| compound | symmetry | system | theory | remark | result |
|---|---|---|---|---|---|
| InP | - | pair made of P-site O and P-site S, charge +1, spin 1/2, about Cs symmetry, nucleus: In with 4 P at 2.55 to 2.58 Å, 4.39 Å from the atom with the most spin, mean of 2 alike | r²SCAN on HSE06 geometries | this charge is never the stable one | spin density integrated over the atom's Voronoi cell 0.012 electrons |
| zinc-blende GaAs | F-43m | Ga on As's site next to Ga on As's site, charge +1, spin 1/2, about Cs symmetry, nucleus: Ga with 2 As at 2.42 Å and 2 Ga at 2.43 to 2.63 Å, 2.63 Å from the atom with the most spin | PBEsol on HSE06 geometries | the ground state is unsure | spin density integrated over the atom's Voronoi cell 0.004 electrons |
| HfO2 | Pca21, no. 29 | pair made of O-site F and Hf-site Sc, charge -1, spin 1/2, on the O site with 3 Hf at a mean 2.10 Å, about C1 symmetry, nucleus: Hf with 7 O at 2.05 to 2.23 Å, 3.41 Å from the atom with the most spin | PBEsol on HSE06 geometries | this charge is never the stable one; the electron may be partly the host's own | spin density integrated over the atom's Voronoi cell 0.026 electrons |
| GaP | - | pair made of P-site N and a Ga vacancy defect, charge -1, spin 1, about C3v symmetry, nucleus: P with 4 Ga at 2.36 to 2.37 Å, 3.92 Å from the atom with the most spin, mean of 3 alike | HSE06 | - | spin density integrated over the atom's Voronoi cell 0.030 electrons; spin-up minus spin-down s occupation in the atom's PAW sphere 0.001 electrons; net p-electron spin within the atom's projector augmented-wave sphere 0.018 electrons |